Computed values

1. (101̄0)-oriented Sn1 Yb1 Zn1 surface (P6₃mc), 8.0 Å film: r2SCAN meta-GGA (remark: doubtful) surface energy γ 1.27 J m-2
2. (110)-oriented Co1 Mo1 Ti1 V1 surface (P4mm), 10.6 Å film: HSE06 hybrid DFT (remark: doubtful: it includes the strain energy of another functional's geometry) surface energy γ 2.54 J m-2
3. Ta2Mo (I4/mmm), (110) surface, 9.1 Å film: HSE06 hybrid DFT calculated energy band gap 0.00 eV
4. Cd3 Hg1 S2 Se2 (R3m): HSE06 hybrid DFT calculated energy band gap 1.11 eV
5. Br1 F6 K1 (R3̄m), Cs on the K site, 1 in 8: DFT (PBEsol) energy of substitution -0.15 eV
6. (101̄0)-oriented Au1 Ba1 Pd2 surface (R3̄m), 8.0 Å film: optB88-vdW density of electronic states g(E) within roughly 0.2 eV on either side of the Fermi level 0.466 states/eV per atom
7. Zr2Se3Te (Cm), sheet, 2 layers: r2SCAN meta-GGA valence band maximum below the vacuum level 5.27 eV
8. Cd1 Pb1 Se1 Te1 (R3m), neutral Se antisite on the Pb site, 28-atom cell, from the pure elements: PET-OMat-S (machine-learned potential) defect formation energy 1.83 eV